Q: What does PBEsol give for YO2 [C2/m, #12]?
A: The density is 5.297 g/cm^3, the nearest-neighbor distance averaged over all atoms is 1.980 angstrom, the a is 6.705 angstrom, the cell length b is 3.718 angstrom, the lattice parameter c is 6.120 angstrom and the cell angle beta (conventional cell) is 96.42 degrees.